compound	symmetry	system	method	remark	result
monoclinic HfO$_2$	-	Li$_{\mathrm{i}}$-Ti$_{\mathrm{Hf}}$ pair	HSE06 hybrid DFT	-	binding energy (positive if they attract) (Ti_Hf(+1) + Li_i(+1) → Ti_Hf–Li_i(+2)) 0.34 eV; binding energy (positive if they attract) (Ti_Hf(0) + Li_i(+1) → Ti_Hf–Li_i(+1)) 0.40 eV; binding energy (positive if they attract) (Ti_Hf(-1) + Li_i(+1) → Ti_Hf–Li_i(0)) 0.78 eV; binding energy (positive if they attract) (Ti_Hf(-2) + Li_i(+1) → Ti_Hf–Li_i(-1)) 1.20 eV
β-Ga$_2$O$_3$	-	Fe$_{\mathrm{Ga}}$-C$_{\mathrm{O}}$ pair	PBE0	the host may rearrange around C_O–Fe_Ga(+6); C_O–Fe_Ga(+6) may not be converged; C_O(+5) may not be converged	binding energy (positive if they attract) (C_O(+5) + Fe_Ga(+1) → C_O–Fe_Ga(+6)) 2.22 eV
monoclinic ZrO2	P21/c	Ga on Zr's site next to interstitial F	r2SCAN meta-GGA	the host may rearrange around F_i(0); F_i can rearrange into a lower defect	binding energy (positive if they attract) (Ga_Zr(0) + F_i(0) → Ga_Zr–F_i(0)) 1.87 eV
Si	-	Ga$_{\mathrm{Si}}$-As$_{\mathrm{Si}}$ pair	HSE06 hybrid DFT	-	binding energy (positive if they attract) (Fermi level at the valence band's top) 0.74 eV; binding energy (positive if they attract) (Fermi level at mid-gap) 0.74 eV; binding energy (positive if they attract) (Fermi level at the conduction band's bottom) 0.74 eV; binding energy (positive if they attract) (between neutral defects) 1.88 eV
theta-Al2O3	C2/m	Mg on Al's site next to a vacancy of Al	HSE06 hybrid DFT	Mg_Al–v_Al can rearrange into a lower defect	binding energy (positive if they attract) (Mg_Al(-1) + v_Al(0) → Mg_Al–v_Al(-1)) -0.03 eV; binding energy (positive if they attract) (Mg_Al(-1) + v_Al(-1) → Mg_Al–v_Al(-2)) -0.26 eV
zinc oxide (ZnO)	-	Na$_{\mathrm{Zn}}$-Cu$_{\mathrm{Zn}}$ pair	HSE06 hybrid DFT	a level of Na_Zn may be missing	binding energy (positive if they attract) (Fermi level at the valence band's top) 0.64 eV; binding energy (positive if they attract) (Fermi level at mid-gap) 0.14 eV; binding energy (positive if they attract) (Fermi level at the conduction band's bottom) 0.14 eV; binding energy (positive if they attract) (between neutral defects) 0.84 eV
hafnium zirconium oxide (HfZrO$_4$)	No. 7	V$_{\mathrm{Zr}}$-Ta$_{\mathrm{Hf}}$ pair, an ordered alloy	r2SCAN meta-GGA	Ta_Hf–v_Zr can rearrange into a lower defect; v_Zr can rearrange into a lower defect	binding energy (positive if they attract) (Ta_Hf(+1) + v_Zr(-2) → Ta_Hf–v_Zr(-1)) 0.64 eV; binding energy (positive if they attract) (Ta_Hf(+1) + v_Zr(-4) → Ta_Hf–v_Zr(-3)) 0.89 eV; binding energy (positive if they attract) (Ta_Hf(0) + v_Zr(-4) → Ta_Hf–v_Zr(-4)) 0.35 eV
α-quartz O$_2$Si	-	Hf$_{\mathrm{Si}}$-C$_{\mathrm{O}}$ pair	PBE0	C_O–Hf_Si(+2) may not be converged; the host may rearrange around C_O–Hf_Si(+2)	binding energy (positive if they attract) (C_O(+2) + Hf_Si(0) → C_O–Hf_Si(+2)) 1.14 eV
gallium nitride (GaN)	-	H$_{\mathrm{i}}$-As$_{\mathrm{N}}$ pair	HSE06 hybrid DFT	-	binding energy (positive if they attract) (As_N(0) + H_i(+1) → As_N–H_i(+1)) 0.09 eV; binding energy (positive if they attract) (As_N(0) + H_i(-1) → As_N–H_i(-1)) 0.41 eV
zircon-type HfO$_4$Si	-	V$_{\mathrm{Si}}$-V$_{\mathrm{O}}$ pair	HSE06 hybrid DFT	the host may rearrange around v_O–v_Si(+1); v_O–v_Si can rearrange into a lower defect; v_Si can rearrange into a lower defect	binding energy (positive if they attract) (v_O(+2) + v_Si(-1) → v_O–v_Si(+1)) 4.38 eV